Calculated properties

Nb<sub>11</sub>Zr<sub>3</sub>C<sub>4</sub> (#99)
functional: DFT-r2SCAN
ΔH<sub>f</sub>: -0.39 eV per atom

PbPd<sub>2</sub>La<sub>2</sub> (#127)
functional: DFT-r2SCAN
ΔH<sub>f</sub>: -0.91 eV per atom

(H3O)UO2(PO4) (Pc)
functional: r2SCAN+rVV10
ΔH<sub>f</sub>: -2.19 eV per atom

ArC<sub>6</sub> (#229)
functional: DFT-PBE
ΔH<sub>f</sub>: 1.25 eV per atom

Li<sub>5</sub>OCl<sub>3</sub> (#129), spin polarisation off
functional: DFT-r2SCAN
ΔH<sub>f</sub>: -2.03 eV per atom

SmFe4Al8 (I4/mmm)
functional: DFT-r2SCAN
ΔH<sub>f</sub>: -0.37 eV per atom

NaBiMn2O6 (R3)
functional: r2SCAN+U
ΔH<sub>f</sub>: -1.71 eV per atom

Ag<sub>2</sub>K<sub>2</sub>GeSe<sub>4</sub> (#70)
functional: r2SCAN+rVV10
ΔH<sub>f</sub>: -0.73 eV per atom

Ga<sub>3</sub>Au<sub>7</sub>Ni<sub>2</sub> (#123)
functional: DFT-r2SCAN
ΔH<sub>f</sub>: -0.12 eV per atom

MgGa2 (P63/mmc)
functional: DFT-r2SCAN
ΔH<sub>f</sub>: -0.15 eV per atom
measured: MgGa2 (phase not stated): formation enthalpy = -27.72 kJ/mol (derived from measured fusion and liquid mixing enthalpies, fusion and mixing calorimetry)

AlKTe<sub>2</sub> (#140)
functional: HSEsol
ΔH<sub>f</sub>: -0.92 eV per atom

WCa<sub>2</sub>PN<sub>5</sub> (#26)
functional: DFT-r2SCAN
ΔH<sub>f</sub>: -1.04 eV per atom